{"compound": "N on O's site near the interface of amorphous Al2O3 on amorphous InGaZn4O7", "system": "2.3 Å into the amorphous Al2O3 from interface 1, at a site bonded to 4 Al", "method": "DFT (r2SCAN)", "remark": "one site in one model; shallow levels aren't counted; includes a wider rearrangement of the stack", "equilibrium charge state for EF = E_VBM of a-InGaZn₄O₇ [e]": 4, "equilibrium charge state at EF = EC in a-InGaZn₄O₇ [e]": -1}
{"compound": "N_O defect near the interface between amorphous HfO₂ and the amorphous InGaZn₄O₇ beneath it", "system": "5.5 Å into the amorphous HfO2 from interface 2, at a site bonded to 4 Hf", "method": "hybrid DFT (HSE06)", "remark": "one site in one model; shallow levels aren't counted; includes a wider rearrangement of the stack; a more oxidized form may be more stable", "equilibrium charge state for EF = E_VBM of a-InGaZn₄O₇ [e]": 5, "equilibrium charge state at EF = EC in a-InGaZn₄O₇ [e]": -1}